Computed values

Sr6CTeCl6 in P4/mmm, no. 123 was studied in PET-OMat-S (machine-learned potential), where its bulk elastic modulus equals 27 GPa.
Bi4SeSTe4 in Pm, no. 6 was studied in sX-LDA, where its computed E_gap equals 0.74 eV.
Within r2SCAN meta-GGA, Pd3NiAu2 in P4/mmm, no. 123 is found to have a net spin moment of 0.26 μB per atom.
Within DD-r2SCANH, SrBi2O6 in P-31m, no. 162 (+3% uniaxial strain along [11-20]) is found to have a computed minimum direct band gap of 3.403 eV and a median photon energy hν for optical transitions of 9.352 eV.
Zr2B3 in Cmcm, no. 63 was studied in HSE06 hybrid DFT, where its computed E_gap equals 0.00 eV.
MnPtPd2 in P4/mmm, no. 123 was studied in r2SCAN meta-GGA, where its elastic stiffness c13 equals 152.9 GPa, its elastic stiffness c33 equals 244.9 GPa, its elastic stiffness c44 equals 100.2 GPa, its largest atomic spin magnetic moment equals 4.239 Bohr magnetons, its orbital magnetic moment of the most magnetic element equals 0.013 Bohr magnetons and its Hill-averaged Poisson ratio equals 0.326.
Within MS-B86bl, Sr4GaSi3 in Pmm2 (-1% uniaxial strain along [001]) is found to have an average DOS within approximately ±0.2 eV of the Fermi level of 0.275 states/eV per atom.
Within rigid-ion Morse (force field), monoclinic ZrO2 (-1.5% uniaxial strain along [001]) is found to have a strain energy of 1.639 meV/atom and a uniaxial stress σ (positive in tension) of -3.038 GPa.
Within DFT-LDA, NbVInC in P-3m1, no. 164 is found to have an average DOS within approximately ±0.2 eV of the Fermi level of 0.656 states/eV per atom.
Within DFT-LDA, Fe2Pd2Ni3 in C2/m, no. 12 is found to have a net spin moment of 1.14 μB per atom.
SrPdAs in P-6m2 was studied in sX-LDA, where its atomic volume equals 22.4 Å³ per atom.
C18H14O2S2 in P-1 (at 4 GPa) was studied in DFT-LDA (remark: doubtful), where its harmonic average of the effective mass of holes over crystal directions equals 1.238 m_e.
Within r2SCAN meta-GGA, LaFe3Ge2 in P6_3/mmc, no. 194 (spins ferromagnetic) is found to have an atomic volume of 17.2 Å³ per atom.
Within PET-OMat-S (machine-learned potential), PtPdV6Si4 in Pm, no. 6 (-1% uniaxial strain along [010]) is found to have an atomic volume of 13.6 Å³ per atom.
1:2 ordered perovskite Ba3CoNb2O9 (+6.75% shear strain between [0001] and [11-20]) was studied in r2SCAN meta-GGA, where its computed E_gap equals 0.39 eV.
Within r2SCAN meta-GGA, NbMo2CrN4 in P3m1, no. 156 (P3m1 order with 9% unlike pairs) is found to have an atomic volume of 9.7 Å³ per atom.
PdAgCuO4 in Imma (+1% biaxial strain in the (001) plane) was studied in BLYP, where its average DOS within approximately ±0.4 eV of the Fermi level equals 0.500 states/eV per atom.
Ca2FeO3 in Immm was studied in PET-OMat-S (machine-learned potential), where its atomic volume equals 13.3 Å³ per atom.
Within r2SCAN meta-GGA, YLuBi2 in P4/mmm, no. 123 is found to have an E_form of -1.03 eV atom⁻¹.
Within DFT (PBEsol), BeHg3S4 in P-43m, no. 215 is found to have a harmonic average of the effective mass of holes over crystal directions of 0.865 m_e, a Hill shear modulus of 22.90 GPa, an aggregate Young's modulus Y (VRH) of 61.75 GPa, an elastic stiffness c11 of 86.17 GPa and an elastic stiffness c12 of 58.66 GPa.
Within r2SCAN meta-GGA, WTiSi2 in Pmn2_1, no. 31 (-3.6% biaxial strain in the (010) plane, other dimensions held) is found to have an average DOS within approximately ±0.2 eV of the Fermi level of 0.507 states/eV per atom, a strain energy of 60.33 meV/atom and an average in-plane stress (σxx + σyy)/2 (tensile > 0) of -19.79 GPa.
NbW2Mo8 in C2/m, no. 12 (-0.8% biaxial strain in the (010) plane) was studied in r2SCAN meta-GGA, where its average DOS within approximately ±0.4 eV of the Fermi level equals 0.505 states/eV per atom, its strain energy equals 3.544 meV/atom and its average in-plane stress (σxx + σyy)/2 (tensile > 0) equals -4.556 GPa.
YTaN2O in P4mm, no. 99 was studied in DFT-LDA (remark: doubtful: it relaxed to a cell whose proportions differ from the given one's by over 8%), where its harmonic average of the effective mass of holes over crystal directions equals 0.396 m_e.
Within MS-B86bl, MoRh8 in I4/mmm (-1% biaxial strain in the (001) plane) is found to have a computed E_gap of 0.00 eV.